Formula & Method & Remark & n-SBH [eV] & p-SBH [eV] & experiment \\
\hline
monolayer HfS2 on TiN(110) & r2SCAN+rVV10 with HSE06 band edges & this method failed a lab check: a barrier's change between two contacts, against spectra & 0.230 & 1.82 & - \\
Ag deposited on Cd2SeTe (001) & r2SCAN with HSE06 band edges & this method failed a lab check: a barrier's change between two contacts on one III–V crystal; this method failed a lab check: a barrier's change between two nitrides or other such compounds on Si or Ge & 0.0863 & 1.01 & - \\
P2_1/m HfTe3 (001)/I4/mmm Ba2SnO4 (001) interface & r2SCAN+rVV10 with HSE06 band edges & this method failed a lab check: a barrier's change between two metals on one substrate & 3.42 & 1.00 & - \\
P-6m2 MoP (10-11)/Fm-3m Li2O (111) interface, lattice match 2 & r2SCAN+rVV10 with HSE06 band edges & this method failed a lab check: a barrier's change between two metals on one substrate & 3.39 & 3.28 & - \\
Fm-3m Au (111)/R-3c LaAlO3 (11-20) interface & r2SCAN+rVV10 with HSE06 band edges & this method failed a lab check: a barrier's change between two metals on one substrate & 2.04 & 3.21 & - \\
Fm-3m Ag (111)/Pnma Ca2GeO4 (010) interface, lattice match 2 & r2SCAN+rVV10 with HSE06 band edges & this method failed a lab check: a barrier's change between two metals on one substrate & 1.70 & 3.76 & - \\
Fm-3m Pt (111)/R-3c InBO3 (10-11) interface, lattice match 2 & r2SCAN+rVV10 with HSE06 band edges & this method failed a lab check: a barrier's change between two metals on one substrate & 1.88 & 2.88 & - \\
Pm-3m HoHg (110)/P-4m2 HgCdTe2 (112) [zincblende (110)] interface & r2SCAN+rVV10 with HSE06 band edges & this method failed a lab check: a barrier's change between two metals on one substrate; 4f levels left out & -0.459 & 0.892 & - \\
Fm-3m Cu (100)/Pmc2_1 ScAlN2 (010) [wurtzite (10-10)] interface & r2SCAN+rVV10 with HSE06 band edges & this method failed a lab check: a barrier's change between two metals on one substrate & 2.23 & 1.98 & - \\
Rh deposited on AlGaAs2 (001) & r2SCAN with HSE06 band edges & this method failed a lab check: a barrier's change between two contacts on one III–V crystal; this method failed a lab check: a barrier's change between two nitrides or other such compounds on Si or Ge & 1.09 & 0.652 & - \\
ZrSi on AlP(110) & r2SCAN with HSE06 band edges & this method failed a lab check: a barrier's change between two contacts on one III–V crystal; this method failed a lab check: a barrier's change between two nitrides or other such compounds on Si or Ge & 0.862 & 1.40 & - \\
RuO2 deposited on CdS (0001) & r2SCAN with HSE06 band edges & this method failed a lab check: a barrier's change between two contacts on one III–V crystal; this method failed a lab check: a barrier's change between two nitrides or other such compounds on Si or Ge & 1.15 & 1.02 & RuO2 on CdS: Schottky barrier for electrons 0.5 eV \\
P6_3/mmc Ti2GaC (0001)/C2/c Nb2O5 (100) interface & r2SCAN+rVV10 with HSE06 band edges & this method failed a lab check: a barrier's change between two metals on one substrate & 0.337 & 3.77 & - \\
HfN (100)/WS2 monolayer contact & r2SCAN+rVV10 with HSE06 band edges & this method failed a lab check: a barrier's change between two contacts, against spectra & 0.259 & 1.81 & - \\
Pm-3m FeRh (110)/F-43m NbFeSb (110) interface & r2SCAN+rVV10 with HSE06 band edges & this method failed a lab check: a barrier's change between two metals on one substrate & 0.375 & 0.881 & - \\
Fddd TiSi2 (001)/Pm-3m RbAu (110) interface & r2SCAN+rVV10 with HSE06 band edges & this method failed a lab check: a barrier's change between two metals on one substrate & -0.158 & 0.338 & - \\